DFT results

| Formula | Symmetry | System | Functional | Remark | Result |
|---|---|---|---|---|---|
| BeGePAs(11-20) slab | R3m, rhombohedral | 5.7 Å thick film | LDA | doubtful: it includes the strain energy of another functional's geometry | surface formation energy 1.03 J m-2 |
| Ti5NiPd2Si8 | Pm, monoclinic | - | PBEsol | - | excess enthalpy over a mechanical mixture of Pm Ti5Pd3Si8 and Pm Ti5Ni3Si8 10.47 meV per atom |